First-principles data

Crystal & Space group & Case & Theory & Remark & Result & observed \\
\hline
Ti4InSn & P-6m2 & - & r²SCAN & - & cell volume per atom 18 Å3/atom & - \\
Ga$_4$Fe$_6$Si$_3$Ge$_5$ & Amm2 & - & r2SCAN+rVV10 & - & density of states within about 0.4 eV of the Fermi energy 0.389 states/eV per atom & - \\
Cs2KI3 & P-3m1 & (10-10) surface, 13.6 Å film & r²SCAN & - & conduction band minimum below the vacuum level 1.9 eV & - \\
GaFeMn$_2$ & Fm$\bar{3}$m & neutral manganese vacancy defect (VMn), 32-atom cell & optB86b-vdW & - & density of states within about 0.4 eV of the Fermi energy 1.102 states/eV per atom; near-E$_F$ spin polarization 26.87 %; total spin magnetic moment of the cell 50.4 μB; highest spin magnetic moment among all atomic sites 2.530 μB & - \\
nickel diselenide (NiSe$_2$) & P$\bar{3}$m1 & nanosheet, 3 layers & r2SCAN+D3(BJ) & - & average nearest-neighbor distance 2.375 Å; vertical distance between the top and bottom atoms 12.45 Å; average spacing between adjacent layers 4.985 Å & - \\
rock-salt TiN & Fm-3m & - & LDA & - & density of states within about 0.4 eV of the Fermi energy 0.388 states/eV per atom & - \\
Ni$_2$Co$_5$Rh(1 0 0) surface & Pmmn & 8.1 Å film & PBEsol & - & vacuum work function 5.2 eV & - \\
ScVO4 & P2/c & (010) surface, 10.4 Å film & r²SCAN & - & average nearest-neighbor distance 1.798 Å; z$_{max}$ − z$_{min}$ of the slab's atomic positions 9.640 Å; minimum interatomic distance 1.678 Å & - \\
Hf$_5$C$_4$N & C2/m & neutral antisite nitrogen on the carbon sublattice (NC) (site 2 of 2), 30-atom cell & r2SCAN+D3(BJ)-ATM & - & density of states within about 0.4 eV of the Fermi energy 0.165 states/eV per atom & - \\
2H-niobium diselenide & - & substitutional magnesium on the niobium site (MgNb), 1 in 8 & rVV10 & - & substitutional energy 1.5 eV & - \\
MnMoTa$_2$(1 1 0) surface & P4/mmm & 11.0 Å film & rev-vdW-DF2 & doubtful: it includes the strain energy of another functional's geometry & γ$_{surf}$ 3.0 J/m^2 & - \\
rhombohedral potassium niobate & - & - & SevenNet-0+D3(BJ) (machine-learned potential) & - & bulk elastic modulus 123 GPa & KNbO3 (orthorhombic, Amm2): bulk modulus 143 GPa (300 K, isothermal, Murnaghan fit to 12 GPa, high-pressure X-ray diffraction) \\